- fluorine at the Σ5 [001](210) symmetrical tilt grain boundary in fcc copper, number of solute atoms per unit GB area = 1.17 nm⁻²: GGA-PBEsol (remark: the same calculation in r2SCAN missed its lab check) solute segregation energy from its most stable site in bulk Cu to the most favourable segregation site (negative for exothermic segregation) -1.06 eV